First-principles data

Compound & Space group & System & Method & Remark & Result \\
\hline
ZB GaAs & - & Os atom occupying a Ga lattice site, in its lowest form at each charge & DFT-HSE06 & - & isotropic principal value of the elastic dipole (positive if it expands the crystal) (charge +1, Fermi level at the valence band top) -0.8 eV \\
sphalerite-type CdTe & - & Te vacancy, in its lowest form at each charge & DFT-HSE06 & not checked against measurements & isotropic principal value of the elastic dipole (positive if it expands the crystal) (charge +2, Fermi level at the valence band top) 9.4 eV \\
zinc blende GaP & F$\bar{4}$3m, #216 & Sb atom occupying a Ga lattice site, in its lowest form at each charge & DD-r2SCAN & not checked against measurements & isotropic principal value of the elastic dipole (positive if it expands the crystal) (charge +1, Fermi level at the valence band top) 8.9 eV \\
cubic InP & F$\bar{4}$3m, #216 & interstitial Ca, in the lowest form on its migration path & DFT-PBEsol & a rival form or path lies close; the same calculation in r2SCAN missed its lab check & isotropic principal value of the elastic dipole (positive if it expands the crystal) (charge +2, Fermi level at the valence band top) 12.1 eV \\